Simulation summary

According to DFT-PBEsol, GeSb2Se4 (No. 119) has a D_calc of 5.903 g/cc, a mean nearest-neighbour (NN) spacing of 2.791 Å, a unit cell dimension a of 5.649 Å, a c lattice constant of 11.14 Å and a d_avg (Se site to first-shell neighbours) of 2.817 Å.
At the DFT-PBE level, AgCuNiSn (F-43m) (+1% biaxial strain in the (001) plane) shows a D_calc of 9.379 g/cc, a mean nearest-neighbour (NN) spacing of 2.717 Å, a min. Ni–1NN distance of 2.717 Å and a longest Ni–neighbour distance in the first coordination sphere of 2.717 Å.
At the PBE+D3(BJ) level, ordered SnSe0.25Te1.75 (No. 6) shows a D_calc of 6.616 g/cc, a mean nearest-neighbour (NN) spacing of 2.938 Å, a unit cell dimension a of 7.114 Å, a lattice constant b of 4.241 Å, a c lattice constant of 12.04 Å and a lattice angle β of the conventional cell of 91.11 deg.
According to DFT (r2SCAN), Hg6SeTe5 (No. 10) has a D_calc of 9.067 g/cc, a mean nearest-neighbour (NN) spacing of 2.822 Å, a unit cell dimension a of 7.952 Å, a lattice constant b of 4.213 Å, a c lattice constant of 10.50 Å and a lattice angle β of the conventional cell of 91.98 deg.
According to DFT-PBE, W2SiGeO8 (No. 6) has a D_calc of 8.157 g/cc, a mean nearest-neighbour (NN) spacing of 1.873 Å, a unit cell dimension a of 4.685 Å, a lattice constant b of 2.749 Å, a c lattice constant of 9.426 Å and a lattice angle β of the conventional cell of 90.32 deg.
According to DFT-PBEsol, ordered Sn0.1Si0.9 (No. 44) has a D_calc of 2.904 g/cc, a mean nearest-neighbour (NN) spacing of 2.370 Å, a unit cell dimension a of 3.913 Å, a lattice constant b of 19.59 Å, a c lattice constant of 5.542 Å and a mean distance between the tin site and the 4 closest atoms of 2.553 Å.
At the DFT-PBEsol level, GaCu2InO4 (C2/m) shows a D_calc of 6.335 g/cc, a mean nearest-neighbour (NN) spacing of 1.894 Å, a unit cell dimension a of 11.61 Å, a lattice constant b of 3.131 Å, a c lattice constant of 5.476 Å and a lattice angle β of the conventional cell of 98.56 deg.
At the DFT-PBE level, GeWO5 (No. 107) shows a D_calc of 4.823 g/cc, a mean nearest-neighbour (NN) spacing of 1.823 Å, a unit cell dimension a of 5.104 Å, a c lattice constant of 8.895 Å and a mean distance between the germanium site and the 5 closest atoms of 1.829 Å.
At the DFT (r2SCAN) level, hexagonal Laves phase Os2Sc (+1.5% uniaxial strain along [1-100]) shows a D_calc of 14.18 g/cc, a mean nearest-neighbour (NN) spacing of 2.684 Å, a min. Os–1NN distance of 2.474 Å, a longest Os–neighbour distance in the first coordination sphere of 3.075 Å and an average lateral strain of -0.576 %.
According to PBE+D3(BJ), SnTaSe2Te2 (Cm) has a D_calc of 7.692 g/cc, a mean nearest-neighbour (NN) spacing of 2.712 Å, a unit cell dimension a of 25.93 Å, a lattice constant b of 3.631 Å, a c lattice constant of 6.656 Å and a lattice angle β of the conventional cell of 100.8 deg.
According to DFT-PBEsol, TiCuLa2S6 (No. 225) has a D_calc of 4.900 g/cc, a mean nearest-neighbour (NN) spacing of 2.487 Å, a unit cell dimension a of 9.238 Å and a mean distance between the sulfur site and the 2 closest atoms of 2.309 Å.
At the DFT-PBE level, Sr2PNbO6 (No. 123) shows a D_calc of 5.086 g/cc, a mean nearest-neighbour (NN) spacing of 2.137 Å, a unit cell dimension a of 4.014 Å, a c lattice constant of 8.007 Å and a mean distance between the phosphorus site and the 6 closest atoms of 2.014 Å.